Fe₂Co₃Ga [No. 164]; r2SCAN; highest magnetic moment on any atom: 3.04 Bohr magnetons; μ_0M: 1.70 T; absolute spin polarisation at the Fermi level: 68 %; FM stabilisation energy against the most favourable competing order: 108 meV per magnetic atom
X2-Y2SiO5 [C2/c]; r2SCAN; shear modulus: 63 GPa; E-modulus: 155 GPa; vs experiment: shear modulus = 47 GPa (X2, ceramic), Young's modulus = 123 GPa (X2, ceramic)
BaSe₃ (barium triselenide) [No. 113]; r2SCAN; net spin moment: 0.0 μB/atom
layered LiRhO2 [R-3m]; AFQMC on the volume (against r2SCAN); AFQMC volume correction: 0.0 %
(11-23) SrAl₂Sb₂O₇ surface [No. 148]; r2SCAN (remark: may be polar); surface energy: 1.0 J m-2
Th6Mn23-type Hf₆Co₂₃; r2SCAN; B_0: 181 GPa
CaNi₄As₂ [No. 136]; r2SCAN; B_0: 142 GPa
LaMnRhSi2 [I-4m2]; r2SCAN; mass density: 6.59 g/cm3; formation energy with respect to competing phases: -1 meV/atom; energy of cohesion: 5.27 eV/atom; D(E_F): 0.41 per eV per atom
C6H6O8N4 [P21/c]; r2SCAN+rVV10; volume: 9 A^3/atom
TlAgO₂ [No. 166]; r2SCAN; B_0: 105 GPa
RbLi₂FeO₃ [No. 63]; r2SCAN+U; highest magnetic moment on any atom: 3.65 Bohr magnetons; μ_0M: 0.00 T; FM stabilisation energy against the most favourable competing order: -152 meV per magnetic atom
SmNiO₃ (samarium nickelate) [No. 62]; r2SCAN (remark: 4f moments left out); highest magnetic moment on any atom: 0.96 Bohr magnetons; μ_0M: 0.22 T; absolute spin polarisation at the Fermi level: 100 %; FM stabilisation energy against the most favourable competing order: 20 meV per magnetic atom
Ba₁₀Gd₄YCu₁₅O₃₅ [No. 47]; HSE06; calculated electronic band gap: 0.0 eV
PbZrO4 [I41/a], (213) surface; r2SCAN; surface energy: 1.1 J m-2
TiV₃O₉ [No. 9]; r2SCAN+U; shear modulus: 29 GPa; E-modulus: 71 GPa
Pb3O4 [Pbam]; r2SCAN; heat of formation: -1.1 eV/atom; vs experiment: Pb3O4 (tetragonal, P42/mbc): formation enthalpy = -734.7 kJ/mol (298 K)